{"compound": "Ca2Pb4Te3Se3", "space_group": "Pmmm, #47", "method": "DFT-PBEsol", "V/N [Å³/atom]": 30}
{"compound": "Mn2Zn5 (110) surface", "space_group": "C2/c, #15", "system": "8.6-Å-thick slab", "method": "HISS", "remark": "not the ground state", "electron work function [eV]": 4.2}
{"compound": "Ti4Rh5Al", "space_group": "P4/mmm", "system": "(101) surface, 11.5 Å film", "method": "N12", "electron work function [eV]": 3.5}
{"compound": "In4AlPSb4 (100) surface", "space_group": "Imm2, #44", "system": "6.7-Å-thick slab", "method": "HISS", "remark": "doubtful: this k-mesh is coarse for a metal", "VBM depth below vacuum [eV]": 5.3}
{"compound": "HfSi2", "space_group": "C2/c", "system": "Zn substituting for Hf, 1 in 10", "method": "DFT-r2SCAN", "mean density of states in a window of roughly ±0.4 eV centred on E_F [states/eV per atom]": 0.212}
{"compound": "Ag5Cu4", "space_group": "P-3m1", "method": "GAM", "computed band gap [eV]": 0.0}
{"compound": "Hg2Zn3S4Se", "space_group": "Cm, #8", "method": "BEEF-vdW", "effective mass of electrons [m₀]": 0.09}
{"compound": "Y4Ir7Ge6", "space_group": "Im-3m", "system": "Sn substituting for Ge, 16.7% Sn", "method": "BLYP", "mean density of states in a window of roughly ±0.4 eV centred on E_F [states/eV per atom]": 0.396}
{"compound": "WMo2Ru3 (11-20) surface", "space_group": "P-6m2, #187", "system": "4.1-Å-thick slab", "method": "DFT (LDA)", "electron work function [eV]": 4.4}
{"compound": "MgZnMo2N4", "space_group": "P-3m1, #164", "system": "neutral molybdenum vacancy, 32-atom cell, μ_i = μ_i(pure element)", "method": "DFT-r2SCAN", "defect formation enthalpy ΔH_f [eV]": 6.8}
{"compound": "PbSiO3", "space_group": "P2/c", "system": "neutral Pb vacancy (site 1 of 3), 60-atom cell", "method": "DFT-r2SCAN", "mean outward relaxation of the nearest neighbours around the defect [Å]": 0.085, "maximum host-atom displacement [Å]": 0.638}
{"compound": "VW", "system": "(100) thin film, ~8 Å thick, outermost V replaced by Zr", "method": "DFT-PBEsol", "mean density of states in a window of roughly ±0.2 eV centred on E_F [states/eV per atom]": 1.178}
{"compound": "Mg14InBi", "space_group": "P-6m2, #187", "system": "calcium atom occupying a magnesium lattice site (next to 1 Bi, 1 In and 10 Mg), substitution level 1/42", "method": "DFT-HSE06", "mean density of states in a window of roughly ±0.4 eV centred on E_F [states/eV per atom]": 0.358}
{"compound": "Ti2V3C4 (001) surface", "space_group": "C2/m, #12", "system": "19.0-Å-thick slab", "method": "DFT-r2SCAN", "avg. NN distance r_NN [Å]": 2.014, "separation of the film's two opposite outermost atomic planes [Å]": 17.53, "min. internuclear distance [Å]": 1.965}
{"compound": "Sr3Al2MoO9", "space_group": "P-3m1, #164", "system": "nitrogen atom occupying an oxygen lattice site (next to 1 Al and 1 Mo), 3.7% N substitution", "method": "SOGGA", "remark": "doubtful: the moment doesn't fit the electron count, so bands are partly filled on this k-mesh", "total magnetization of the cell [Bohr magnetons]": 0.855, "maximum local spin moment [Bohr magnetons]": 0.078}
{"compound": "La3IrNi2Zn3 (10-10) surface", "space_group": "P-62m, #189", "system": "18.5-Å-thick slab", "method": "DFT-r2SCAN", "surface energy γ [J m-2]": 1.1}